compound  system  functional  remark  result
clean (0001) surface of ruthenium  reaction Ru(dmpd)2 → C14H21Ru* + H* (by C-H scission; Ru(dmpd)2 = bis(2,4-dimethylpentadienyl)ruthenium) at a full inhibitor layer of (dimethylamino)trimethylsilane (bound by SiMe3(NMe2) → SiC5H14N* + ½ H2; 1.9 per nm²), 1.57 nm² periodic slab, gas held at 10 Pa  transition-state theory on rev-vdW-DF2//r²SCAN+rVV10  not checked against measurements; an unconfirmed saddle; assumes that the H is carried off; the inhibitors move aside, over an unknown barrier; with estimated vibrations  log10 of the net rate per site in s⁻¹, ignoring competing reactions (150 °C) -11.4; log10 of the net rate per site in s⁻¹, ignoring competing reactions (250 °C) -9.8; log10 of the net rate per site in s⁻¹, ignoring competing reactions (350 °C) -8.6
amorphous SiO₂ surface with an OH density of 4.1 nm⁻²  reaction Ru(C6H6)(chd) → Ru(C6H6)* + chd (Ru(C6H6)(chd) = (benzene)(1,3-cyclohexadiene)ruthenium) at a full inhibitor layer of acetic acid (bound by AcOH + OH* → C2H3O2* + H2O; 3.4 per nm²), less one molecule per cell,, 1.45 nm² periodic slab, gas held at 10 Pa  transition-state theory on optB88-vdW//r²SCAN+rVV10  not checked against measurements; from a constrained structure, not a true saddle; one patch of a glass that a learned potential made; the constraint may raise the top; the slab has a lower form; the true top may be higher; with estimated vibrations  log10 of the net rate per site in s⁻¹, ignoring competing reactions (150 °C) -24.1; log10 of the net rate per site in s⁻¹, ignoring competing reactions (250 °C) -19.7; log10 of the net rate per site in s⁻¹, ignoring competing reactions (350 °C) -16.7
amorphous HfO₂ surface with an OH density of 6.7 nm⁻²  reaction Ru(tmm)(CO)3 → Ru(tmm)(CO)2* + CO (Ru(tmm)(CO)3 = tricarbonyl(trimethylenemethane)ruthenium) at a full inhibitor layer of acetylacetone (enol) (bound by Hacac + OH* → C5H7O2* + H2O; 3.3 per nm²), 1.19 nm² periodic slab, gas held at 10 Pa  transition-state theory on HSE06-D3(BJ)//r²SCAN+rVV10  not checked against measurements; from a constrained structure, not a true saddle; one patch of a glass that a learned potential made; the final products' energy is unknown; with estimated vibrations  log10 of the net rate per site in s⁻¹, ignoring competing reactions (150 °C) -45.5; log10 of the net rate per site in s⁻¹, ignoring competing reactions (250 °C) -36.9; log10 of the net rate per site in s⁻¹, ignoring competing reactions (350 °C) -31.0
clean (110) surface of tungsten  reaction HfCp2Cl2 → Hf(C5H5)2Cl* + Cl* (HfCp2Cl2 = dichlorobis(cyclopentadienyl)hafnium) at a full inhibitor layer of bis(dimethylamino)dimethylsilane (bound by SiMe2(NMe2)2 → SiC4H12N* + C2H6N*; 1.3 per nm²), 1.48 nm² periodic slab, gas held at 10 Pa  transition-state theory on rev-vdW-DF2//r²SCAN+rVV10  not checked against measurements; a product has no bond to the surface, and might desorb; its electronic state is in doubt; the inhibitors move aside, over an unknown barrier; the product can fall back, so it assumes a further step that takes 1 s; with estimated vibrations  log10 of the net rate per site in s⁻¹, ignoring competing reactions (150 °C) -22.1; log10 of the net rate per site in s⁻¹, ignoring competing reactions (250 °C) -20.7; log10 of the net rate per site in s⁻¹, ignoring competing reactions (350 °C) -19.8
amorphous Si₃N₄ with surface densities of 4.3 NH₂ and 4.3 NH per nm²  reaction [C5H7O2]* + WCl5 → Cl* + [C5H7O2]WCl4 at a full inhibitor layer of acetylacetone (enol) (bound by Hacac + NH2* → C5H7O2* + NH3; 3.4 per nm²), less one molecule per cell,, 1.16 nm² periodic slab, gas held at 10 Pa  transition-state theory on rev-vdW-DF2//r²SCAN+rVV10  not checked against measurements; its edge-sharing tetrahedra may be unusually reactive; one patch of a glass that a learned potential made; the slab has a lower form; with estimated vibrations  log10 of the net rate per site in s⁻¹, ignoring competing reactions (250 °C) -20.4; log10 of the net rate per site in s⁻¹, ignoring competing reactions (400 °C) -15.7; log10 of the net rate per site in s⁻¹, ignoring competing reactions (550 °C) -13.1
amorphous Al₂O₃ surface with an OH density of 7.2 nm⁻²  reaction Ru(tmm)(CO)3 → Ru(tmm)(CO)2* + CO (Ru(tmm)(CO)3 = tricarbonyl(trimethylenemethane)ruthenium) at a full inhibitor layer of aniline (bound by aniline + OH* → C6H6N* + H2O; 4.5 per nm²), 1.11 nm² periodic slab, gas held at 10 Pa  transition-state theory on optB88-vdW//r²SCAN+rVV10  not checked against measurements; a surface atom is drawn up, over an unknown barrier; from a constrained structure, not a true saddle; one patch of a glass that a learned potential made; the final products' energy is unknown; the slab has a lower form; with estimated vibrations  log10 of the net rate per site in s⁻¹, ignoring competing reactions (150 °C) -70.1; log10 of the net rate per site in s⁻¹, ignoring competing reactions (250 °C) -56.8; log10 of the net rate per site in s⁻¹, ignoring competing reactions (350 °C) -47.7